Simulation summary

Fe2NiB3 (R32), in the Fe2RuB3 lattice by HISS → theoretical bandgap energy 0.00 eV
pyrite platinum diphosphide by r2SCAN meta-GGA → density 9.111 g/cm^3, mean NN distance 2.252 angstrom, lattice parameter a 5.722 angstrom, mean bond length between the P site and its 4 nearest neighbours 2.347 angstrom; vs lab value: density 9.01 g/cm³ (298 K), a = 5.694 Å (C2, powder, X-ray diffraction)
face-centered cubic argon, biaxial ε∥ = +0.8%, (111) plane by rVV10 (remark: doubtful) → harmonic average of the effective mass of holes over crystal directions 2.404 m_0
Y4Au3Zn (P4/mmm), biaxial ε∥ = -1%, (001) plane by r2SCAN+SOC → density of states within about 0.2 eV of the Fermi energy 0.549 states/eV per atom, energy difference ΔE with respect to the unstrained lattice 1.826 meV/atom, average in-plane normal stress (+ tensile, − compressive) -1.345 GPa